First-principles data

We ran r2SCAN+rVV10 on rescaled r2SCAN geometries on O at a vacancy trap site in cubic W (Im-3m, #229) (vacancies in thermal equilibrium, H$_2$O and H$_2$ partial pressures of 1 bar each, neglecting compound formation) (remark: not checked against measurements) and found that its log₁₀ solubility of O (O/host atomic ratio) at 100 °C is -47.2, its log₁₀ solubility of O (O/host atomic ratio) at 400 °C is -26.7 and its log₁₀ solubility of O (O/host atomic ratio) at 800 °C is -17.0.